Calculated properties

- a-In-Zn-O (cation ratio In:Zn = 2:1), O atom (bonded to 2 In and 2 Zn; 3.68 Å from the defect) at interstitial H (charge +1; as a hydroxyl; nearest metals Zn at 2.4 Å, Zn at 2.6 Å, In at 2.7 Å, In at 2.9 Å and In at 2.9 Å): HSE06 on r2SCAN geometries (remark: such values missed their lab check; a learned potential made the glass) C_Q(¹⁷O) 5.71 MHz